Simulation summary

DFT (PBEsol) gives NdScO3 with the perovskite structure (Pnma, stress-free, axes a_pc ≤ b_pc ≤ c_pc) (remark: the same calculation in r2SCAN+rVV10 missed its lab check) a soft-mode frequency ω_s in the a direction of 147 cm⁻¹, a soft-mode frequency along the b axis of 168 cm⁻¹, a soft-mode frequency ω_s in the c direction of 168 cm⁻¹, a soft-mode fraction of the ionic dielectric constant along a of 0.52, a soft-mode dielectric strength normalised to the sum over all polar phonons (E ∥ b) of 0.28 and a fractional soft-mode contribution to ε_ion along c of 0.28.

DFT (PBEsol) predicts that perovskite BaTiO3:Zr (4 Zr_Ti per 8 f.u.) (one SQS realization, cell and ions fully relaxed at 0 GPa, Cc, axes a_pc ≤ b_pc ≤ c_pc) (remark: the same calculation in r2SCAN+rVV10 missed its lab check; the cell is polar, so this may be a frozen ferroelectric's response) has a soft-mode frequency ω_s in the a direction of 107 cm⁻¹, a soft-mode frequency along the b axis of 101 cm⁻¹, a soft-mode frequency ω_s in the c direction of 101 cm⁻¹, a soft-mode fraction of the ionic dielectric constant along a of 0.55, a soft-mode dielectric strength normalised to the sum over all polar phonons (E ∥ b) of 0.30 and a fractional soft-mode contribution to ε_ion along c of 0.30.